Simulation summary

formula & system & theory & remark & result \\
\hline
amorphous HfO2 surface with an OH density of 6.7 nm⁻² & reaction O-[C6H12BO2]* + Hf(NMe2)4 → O-Hf(NMe2)3* + [C6H12BO2]NMe2 (Hf(NMe2)4 = tetrakis(dimethylamido)hafnium) at a full inhibitor layer of pinacolborane (bound by HBpin + H* → BC6H12O2* + H2; 3.3 per nm²), less one molecule per cell,, 1.19 nm² cell, gas at 10 Pa & transition-state theory on ωB97M-V//r2SCAN+rVV10 & not checked against measurements; from a constrained structure, not a true saddle; one patch of a glass that a learned potential made; the true top may be higher; with estimated vibrations & Arrhenius parameter Ea for the rate constant from the adsorbed state at 250 °C 1.21 eV; log10[k(250 °C)/s⁻¹] for the adsorbed precursor state reacting -4.2; decadic logarithm of the reverse reaction rate constant, k in s⁻¹, at 250 °C 7.0; decadic logarithm of the reaction probability per incident molecule at 250 °C -14.0 \\
bare TiN(100) & reaction [C4H9S]* + WOCl4 → Cl* + [C4H9S]WOCl3 at a full inhibitor layer of butanethiol (bound by BuSH → C4H9S* + ½ H2; 5.6 per nm²), 1.78 nm² cell, gas at 10 Pa & transition-state theory on rev-vdW-DF2//r2SCAN+rVV10 & not checked against measurements; from a constrained structure, not a true saddle; the reference layer relaxed to a lower form; the top may be a constrained point on the way into the layer; with estimated vibrations & decadic logarithm of the reaction probability per incident molecule at 400 °C -17.4 \\
amorphous SiO2 with 4.1 OH per nm² & reaction O-H* + Ru(acac)3 → O-Ru(acac)2* + Hacac (Ru(acac)3 = tris(acetylacetonato)ruthenium) at a full inhibitor layer of acetic acid (bound by AcOH + OH* → C2H3O2* + H2O; 3.4 per nm²), less one molecule per cell,, 1.45 nm² cell, gas at 10 Pa & transition-state theory on optB88-vdW//r2SCAN+rVV10 & not checked against measurements; crowded by its periodic images; from a constrained structure, not a true saddle; one patch of a glass that a learned potential made; the slab has a lower form; the top may be a constrained point on the way into the layer; with estimated vibrations & log10[k(250 °C)/s⁻¹] for the adsorbed precursor state reacting -5.5 \\